Simulation summary

Q: What does r2SCAN+rVV10 give for the (0001) Bi2InSe4 surface [#166]?
A: The surface energy is 0.16 J/m2.

Q: What does r2SCAN+rVV10 give for the (100) Sb3O4F surface [#13] (remark: may be polar)?
A: The surface energy is 1.10 J/m2.

Task: estimate the r2SCAN result for the (0001) HfSnNb2(PO4)6 surface [#146].
Answer: surface energy 0.83 J/m2

Q: What does r2SCAN give for the (100) CsTlF4 surface [#57]?
A: The surface energy is 0.29 J/m2.

Q: What does r2SCAN give for the (10-10) surface of Zn2Ti3O8 [P63mc]?
A: The surface energy is 1.16 J/m2.

Task: estimate the r2SCAN result for the (11-22) Ta5N6 surface [#193].
Answer: surface energy 2.21 J/m2

Task: estimate the r2SCAN result for the (320) wurtzite-derived zinc titanium nitride surface (remark: may be polar).
Answer: surface energy 1.85 J/m2

Q: What does r2SCAN give for the (011) Ag8Zn3Sc4ZrF28 surface [#1]?
A: The surface energy is 0.42 J/m2.

Task: estimate the r2SCAN result for the (10-14) Nb7Zn6 surface [#166].
Answer: surface energy 2.22 J/m2

Task: estimate the r2SCAN result for the (100) Sr6NbO8 surface [#225] (remark: may be polar).
Answer: surface energy 0.53 J/m2

Task: estimate the r2SCAN+rVV10 result for the (001) CuAlSnSe4 surface [#82].
Answer: surface energy 0.65 J/m2

Q: What does r2SCAN give for the (081) orthorhombic lanthanum orthotantalate surface (remark: perhaps lowered by a distortion)?
A: The surface energy is 1.04 J/m2.

Task: estimate the r2SCAN result for the (101) MnRh5Zn6 surface [#71].
Answer: surface energy 1.88 J/m2

Task: estimate the r2SCAN+rVV10 result for the (103) ErAsTe surface [#62].
Answer: surface energy 0.98 J/m2

Task: estimate the r2SCAN+rVV10 result for the (100) RhAsS surface [#198].
Answer: surface energy 1.48 J/m2

Task: estimate the r2SCAN+U result for the (10-10) PbNi6Mn2Te3O18 surface [#176].
Answer: surface energy 1.14 J/m2

Task: estimate the r2SCAN+rVV10 result for the (-111) surface of Au3Al(NO2)4(NO3)16 [P-1].
Answer: surface energy 0.26 J/m2

Q: What does r2SCAN give for the (0001) Mg2PtSi surface [#194]?
A: The surface energy is 0.90 J/m2.

Task: estimate the r2SCAN result for the (111) Hf2ReB2 surface [#127].
Answer: surface energy 3.37 J/m2

Task: estimate the r2SCAN+rVV10 result for the (20-1) Hg3Sb2As4 surface [#15].
Answer: surface energy 0.44 J/m2

Task: estimate the r2SCAN result for the (20-25) surface of Ag4SnP10 [R3m].
Answer: surface energy 0.62 J/m2

Task: estimate the r2SCAN result for the (110) AgZn2GaSe4 surface [#121].
Answer: surface energy 0.38 J/m2

Task: estimate the r2SCAN result for the (010) Cs2Mg3SnP4 surface [#8].
Answer: surface energy 0.53 J/m2

Task: estimate the r2SCAN result for the (100) GdNiC2 surface [#38].
Answer: surface energy 1.77 J/m2

Task: estimate the r2SCAN result for the (10-18) surface of AuTi5N4 [P63/mmc].
Answer: surface energy 2.10 J/m2

Q: What does r2SCAN give for the (10-11) La9Al5S21 surface [#173] (remark: perhaps lowered by a distortion)?
A: The surface energy is 0.79 J/m2.

Q: What does r2SCAN give for the (110) surface of MoNiP [Pnma] (no spin)?
A: The surface energy is 1.92 J/m2.

Task: estimate the RPBE result for the (211) NiZnGa4 surface [#140] (spin-paired calculation).
Answer: surface energy 0.64 J/m2

Task: estimate the r2SCAN result for the (001) surface of Mn2Co3Ga [Cmmm].
Answer: surface energy 2.04 J/m2

Task: estimate the RPBE result for the (11-22) LuNi4B surface [#191] (spin-paired calculation).
Answer: surface energy 1.78 J/m2

Task: estimate the r2SCAN result for the (110) surface of Cs2SeS [P21/c].
Answer: surface energy 0.13 J/m2

Q: What does r2SCAN+rVV10 give for the (211) Ba2ZnN2 surface [#139]?
A: The surface energy is 0.63 J/m2.